Simulation summary

| formula | space group | case | method | remark | result | measured |
|---|---|---|---|---|---|---|
| YSc7 | #225 | V_Y×, supercell size: 32 atoms | HISS | - | DOS within ~0.4 eV of EF 1.398 states/eV per atom | - |
| Sc5Bi4Te | I4/m | - | MACE-MPA-0 (machine-learned potential) | - | atomic volume 27.0 A^3/atom | - |
| 6H-SiC | - | Cr_Si (site 3 of 3), substituted fraction x = 1/24 | r2SCAN | - | lattice parameter a 3.085 Å; cell parameter along the c axis 15.13 Å; average distance from the impurity site to the 4 nearest atoms 1.948 Å; change in average atomic volume 0.603 % | - |
| CsTmS2 (11-20) | #166 | 4.0 Å slab | HSE06 | - | electron affinity χ 2.15 eV | - |
| CaInAlS4 | #63 | In_Al×, 28-atom simulation cell, with respect to the elemental phases | HSE06 | doubtful: it includes the strain energy of another functional's geometry | ΔEf 1.50 eV | - |
| YInSe2 | #166 | V_Se×, 28-atom simulation cell, with respect to the elemental phases | HSE06 | doubtful: it includes the strain energy of another functional's geometry | ΔEf 3.86 eV | - |
| Zr4InC2S | #187 | V_S×, 32-atom simulation cell, with respect to the elemental phases | SevenNet-l3i5 (machine-learned potential) | - | ΔEf 3.49 eV | - |
| Sr2NiCu | #160 | - | BEEF-vdW | doubtful: it includes the strain energy of another functional's geometry | heat of formation -0.12 eV/atom | - |
| Hf4VC5 | #166 | v_C× (site 1 of 3), 30-atom simulation cell, with respect to the elemental phases | HSE06 | doubtful: it includes the strain energy of another functional's geometry | ΔEf 0.89 eV | - |
| Mg4MnPd5 | #123 | - | PBEsol | not the ground state; doubtful | DOS within ~0.2 eV of EF 0.312 states/eV per atom | - |
| NaRhSe2 | #166 | - | LDA | doubtful: it includes the strain energy of another functional's geometry | heat of formation -0.68 eV/atom | - |
| In3Al3GaP2As5 | Cm | - | LDA | - | atomic volume 23.7 A^3/atom | - |
| CuPbAsO4 | #2 | O_i×, supercell size: 28 atoms | GW (G0W0@r²SCAN) | - | calculated electronic gap between occupied and empty levels 2.243 eV | - |
| RuFeIrSi | #216 | Au_Ru, 12.5% Au doping | r2SCAN | - | DOS within ~0.4 eV of EF 0.616 states/eV per atom; electron spin polarization in an energy window around EF -45.55 %; net spin magnetisation per cell 34.47 μB; maximum atom-resolved spin moment 3.207 μB | - |
| NiAlP (110) | #216 | 11.5 Å slab | r2SCAN | - | DOS within ~0.2 eV of EF 0.175 states/eV per atom | - |
| Zr3Co2PdAl3 (10-10) | #189 | 18.0 Å slab | HSE06 | doubtful: it includes the strain energy of another functional's geometry | surface energy 2.27 J/m² | - |
| MnCoGe | P63/mmc | (10-10) surface, 13.9 Å film | PBEsol | - | average distance from each atom to its closest neighbor 2.376 Å; slab thickness between the outermost nuclei 12.83 Å; shortest nearest-neighbor distance 2.271 Å | - |
| Cd4Hg2Se3Te3 | P3m1 | Ag substituting for Hg (next to 1 Se and 3 Te), 1 in 6 | OFR2 | doubtful: the moment doesn't fit the electron count, so bands are partly filled on this k-mesh | calculated electronic gap between occupied and empty levels 0.000 eV | - |
| ordered W0.25Mo0.75C (100) | #31 | 4.3 Å slab | r2SCAN | - | electron work function 4.31 eV | - |
| Pb4SSe2Te | R3m | (11-20) surface, 10.8 Å film | HSE06 | - | average distance from each atom to its closest neighbor 2.802 Å; slab thickness between the outermost nuclei 9.176 Å; shortest nearest-neighbor distance 2.587 Å | - |
| VB | #11 | - | PBEsol+DMFT | - | calculated band gap 0.00 eV | VB (Cmcm): band gap = 0 eV (metallic, no gap) |
| RhCu5 | - | (010) film, ~7 Å thick, outermost Cu replaced by Pt | PBEsol | - | electron work function 5.64 eV | - |
| CsNa2Bi | Fm-3m | (110) surface, 11.5 Å film | WC | doubtful: it includes the strain energy of another functional's geometry | surface energy 0.17 J/m² | - |
| ordered PtSSe0.5Te0.5 | #10 | - | mBEEF | - | DOS within ~0.4 eV of EF 0.174 states/eV per atom | - |